Calculated properties

Calculations on free holes in monoclinic Cu2ZrTe2Se (space group C2/m, No. 12) with r2SCAN + SOC (remark: The undoped crystal's own electrons and holes change the coefficient by 10 μV/K or more up to 10¹⁸ per cm³ at 300 K, up to 10¹⁹ at 600 K and up to 10²⁰ at 900 K, and the second set's often at heavier doping and lower temperature too. Those values hang on the gap, and on giving electrons and holes the same relaxation time. r2SCAN usually makes a gap too narrow. HSE06 gives these bands a gap of 0.60 eV) yield a peak τ-scaled power factor σS²/τ at 300 K of 4.1 ×10¹⁰ W/(m K² s), a peak τ-scaled power factor σS²/τ at 600 K of 10 ×10¹⁰ W/(m K² s) and a peak τ-scaled power factor σS²/τ at 900 K of 20 ×10¹⁰ W/(m K² s).
Calculations on electron transport in hexagonal Sr3CrN3 (space group P6_3/m, No. 176) with r2SCAN + SOC (remark: The undoped crystal's own electrons and holes change the coefficient by 10 μV/K or more up to 10²⁰ per cm³ at 300 K, up to 10²¹ at 600 K and up to 10²¹ at 900 K, and the second set's often at heavier doping and lower temperature too. Those values, of which some even have their sign reversed, hang on the overlap, and on giving electrons and holes the same relaxation time. r2SCAN can close a real gap. HSE06 gives these bands no gap) yield a Seebeck coefficient α for a doping density of 1e+18/cm³ at 600 K of -7 μV K⁻¹, a Seebeck coefficient α for a doping density of 1e+19/cm³ at 600 K of -7 μV K⁻¹, a Seebeck coefficient α for a doping density of 1e+20/cm³ at 600 K of -6 μV K⁻¹ and a Seebeck coefficient α for a doping density of 1e+21/cm³ at 600 K of 7 μV K⁻¹.
With r2SCAN+U, we obtain for monoclinic V3OF5 (space group C2/m, No. 12) an rms displacement of V along the a axis at 298 K of 0.070 Å, a root mean square displacement (RMSD) of V along the crystallographic b axis at 298 K of 0.085 Å, a square root of the c-axis mean-square displacement (MSD) of V at 298 K of 0.072 Å, an rms displacement of O along the a axis at 298 K of 0.078 Å, a root mean square displacement (RMSD) of O along the crystallographic b axis at 298 K of 0.102 Å and a square root of the c-axis mean-square displacement (MSD) of O at 298 K of 0.076 Å.
Calculations on FeSb2O6 (space group P42/mnm) with r2SCAN+U yield a mean phonon frequency of 390 cm⁻¹, a Θ_D from the first moment of the phonon DOS of 748 K, a width of the largest phonon bandgap of 36 cm⁻¹, a ZPVE of 72.5 meV per atom and an isochoric specific heat capacity (298 K) of 0.417 J/g·K.
Calculations on tetragonal Mg3AsN (space group P4/mbm, No. 127) with DFT (r2SCAN) yield a maximum polar-mode LO frequency ω_LO of 624 cm⁻¹.
With r2SCAN and r2SCAN+rVV10, we obtain for CsK2Sb (space group Fm-3m) an ε_inf of 6.10, an ionic contribution to the dielectric constant of 7.18, an index of refraction of 2.47, a birefringence magnitude of 0.000, a below-gap reflectance of 0.179 and an electronic contribution to the polarizability of 23.5 Å³ per formula unit. Measurements on CsK2Sb (Fm-3m) find a refractive index of 3.11 (at 650 nm).
With DFT (r2SCAN), we obtain for triclinic Y6CrSi2S14 (space group P1, No. 1) (at T = 600 K) a third-order force as a percentage of the second-order force for classical thermal displacements of 23, a four-phonon percentage of the total scattering rate of heat-carrying phonons of 10 and a percent of lattice heat conduction due to interband phonon tunneling of 36.
With DFT (r2SCAN), we obtain for monoclinic Na5PuO6 (space group C2/m, No. 12) an rms displacement of Na along the a axis at 298 K of 0.138 Å, a root mean square displacement (RMSD) of Na along the crystallographic b axis at 298 K of 0.104 Å, a square root of the c-axis mean-square displacement (MSD) of Na at 298 K of 0.138 Å, an rms displacement of Pu along the a axis at 298 K of 0.067 Å, a root mean square displacement (RMSD) of Pu along the crystallographic b axis at 298 K of 0.065 Å and a square root of the c-axis mean-square displacement (MSD) of Pu at 298 K of 0.070 Å.